Crystal & Symmetry & System & Functional & Remark & Result \\
\hline
Ir(CO)* dissociation to Ir* + CO* on the Al/Ir-terminated (110) surface of IrAl with a precoverage of 6.8 Al(CH3) per nm² & - & in-plane cell area 1.02 nm² & harmonic transition-state theory on rev-vdW-DF2 & this method missed its lab check on clean surfaces' barriers; the barrier may be too high, as the path starts above the reactants' lowest state & log10 of the forward rate constant in s⁻¹ at 200 °C -18.5; log10 of the forward rate constant in s⁻¹ at 300 °C -13.1; log10 of the forward rate constant in s⁻¹ at 400 °C -9.3 \\
α-cristobalite SiO2(101) surface with 4.9 single silanol groups per nm² & - & C atom (in a molecule with no bond to the surface; bonded to 3 H and Hf; one of 2 alike) of intact adsorbed HfCp2Me2, surface coverage 0.61 nm⁻² & r²SCAN+rVV10 & - & distance from C to its nearest bonded H neighbour 1.09 angstrom; longest C-H bond distance 1.10 angstrom; length of the C–Hf bond 2.24 angstrom; z coordinate relative to the highest non-hydrogen atom of the slab without adsorbate 5.2 angstrom \\
β-Si3N4(0001) (NH2: 6.0 nm⁻², NH: 6.0 nm⁻²) & - & band of the N-H stretch of hydrogen-bonded NH bonded to Mo and Si (one mode per cell) at the reacting site after the step N-H* + Mo(NtBu)2(NMe2)2 → N-Mo(NtBu)2(NMe2)* + HNMe2, in-plane cell area of 1.5 nm² & r²SCAN+rVV10 & not checked against measurements; the product may have lower forms & out-of-plane IR intensity per cell 63 km/mol \\
TiN (titanium(III) nitride) & Fm-3m & randomly distributed substitutional W on Ti sites, 6% of Ti sites, equivalent to 2.9 per 100 total lattice sites, no thermal vibrations, isotropic average & PBEsol + Kubo-Greenwood & - & residual resistivity ρ_0 10.6 micro-ohm cm; specific residual resistivity of the defects ρ_0/c 3.7 μΩ cm per % of sites \\